Calculated properties

With GGA-PBEsol, we obtain for monoclinic WMoSi₄ in C2/m, No. 12 (+1.5% uniaxial strain along [001]) an electronic density of states near the Fermi level (within about 0.2 eV) of 0.090 states/eV per atom, an energy difference ΔE with respect to the unstrained lattice of 3.401 meV per atom and an axial stress under uniaxial loading (tensile positive) of 5.537 GPa. With GGA-PBEsol, we obtain for monoclinic Ni₃Cu₃Sn₂ in Pm, No. 6 (-1.5% biaxial strain in the (001) plane) an electronic density of states near the Fermi level (within about 0.2 eV) of 0.499 states/eV per atom. With SCAN, we obtain for HfTiB2 in P21/m (+1% biaxial strain in the (001) plane, other dimensions held) an electronic density of states near the Fermi level (within about 0.2 eV) of 0.479 states/eV per atom. With DFT-LDA, we obtain for Mn3FeSi4 in R3 (+4.5% shear strain between [1-100] and [0001]) an electronic density of states near the Fermi level (within about 0.2 eV) of 0.771 states/eV per atom, a spin polarisation near the Fermi level of -38.32 % and a largest atomic spin magnetic moment of 1.034 μB. With GGA-PBEsol, we obtain for orthorhombic Mn₂PtNi₅ in Pmmm, No. 47 an electronic density of states near the Fermi level (within about 0.2 eV) of 1.050 states/eV per atom, a spin polarisation near the Fermi level of 12.58 % and a largest atomic spin magnetic moment of 3.111 μB. Calculations on trigonal VTa in P3̄m1, No. 164 with GGA-PBEsol yield an electronic density of states near the Fermi level (within about 0.2 eV) of 1.570 states/eV per atom and a mean Fermi velocity ⟨vF⟩ of 2.330 10⁵ m/s. With GGA-PBEsol, we obtain for Pd3Au3Sn2 in Pmm2 (-2.4% biaxial strain in the (001) plane) an electronic density of states near the Fermi level (within about 0.2 eV) of 0.416 states/eV per atom, an energy difference ΔE with respect to the unstrained lattice of 5.545 meV per atom and a mean in-plane stress σ∥ (positive = tensile) of -2.256 GPa. Calculations on orthorhombic TaAlF₅ in Immm, No. 71 (+4.5% biaxial strain in the (001) plane) with PBE+D3(BJ) yield an electronic density of states near the Fermi level (within about 0.2 eV) of 0.999 states/eV per atom, an energy difference ΔE with respect to the unstrained lattice of 19.89 meV per atom and a mean in-plane stress σ∥ (positive = tensile) of 4.708 GPa. Calculations on monoclinic NbW₂Mo in P2/m, No. 10 (+2% biaxial strain in the (001) plane, other dimensions held) with GGA-PBE yield an electronic density of states near the Fermi level (within about 0.2 eV) of 0.436 states/eV per atom, a mean Fermi velocity ⟨vF⟩ of 7.230 10⁵ m/s, an energy difference ΔE with respect to the unstrained lattice of 23.55 meV per atom and a mean in-plane stress σ∥ (positive = tensile) of 10.90 GPa. With rev-vdW-DF2, we obtain for rhombohedral GeSi₃C in R3m, No. 160 (+1.2% biaxial strain in the (0001) plane) an electronic density of states near the Fermi level (within about 0.2 eV) of 0.056 states/eV per atom, an energy difference ΔE with respect to the unstrained lattice of 2.949 meV per atom and a mean in-plane stress σ∥ (positive = tensile) of 2.359 GPa. Calculations on ScAu2 in I4/mmm with GGA-PBE yield an electronic density of states near the Fermi level (within about 0.2 eV) of 0.366 states/eV per atom and a mean Fermi velocity ⟨vF⟩ of 5.694 10⁵ m/s. Calculations on trigonal CoRu in P3m1, No. 156 with r²SCAN+rVV10 yield an electronic density of states near the Fermi level (within about 0.2 eV) of 1.158 states/eV per atom, a spin polarisation near the Fermi level of -22.14 % and a largest atomic spin magnetic moment of 1.952 μB. With DFT-LDA, we obtain for tetragonal Si₃C₂Ge in I4̄m2, No. 119 (-1.5% biaxial strain in the (001) plane) an electronic density of states near the Fermi level (within about 0.2 eV) of 0.209 states/eV per atom and a mean in-plane stress σ∥ (positive = tensile) of -4.435 GPa. Calculations on Zr2Ti2CN3 in R-3m (+1.5% biaxial strain in the (0001) plane) with TPSS yield an electronic density of states near the Fermi level (within about 0.2 eV) of 0.347 states/eV per atom. Calculations on Rh in Fm-3m with r²SCAN yield an electronic density of states near the Fermi level (within about 0.2 eV) of 1.293 states/eV per atom, a mean Fermi velocity ⟨vF⟩ of 6.188 10⁵ m/s, an arithmetic mean of the Voigt and Reuss shear moduli of 157.2 GPa, an aggregate Young's modulus Y (VRH) of 396.0 GPa, an elastic stiffness c11 of 434.4 GPa and an elastic stiffness c12 of 194.8 GPa. In experiments on it, the shear modulus is 149 GPa, the Young's modulus is 373 GPa (fcc), the C11 is 413 GPa (single crystal) and the C12 is 194 GPa (single crystal). Calculations on cubic titanium dihydride (at 3 GPa) with GGA-PBE yield an electronic density of states near the Fermi level (within about 0.2 eV) of 0.572 states/eV per atom and a mean Fermi velocity ⟨vF⟩ of 1.923 10⁵ m/s.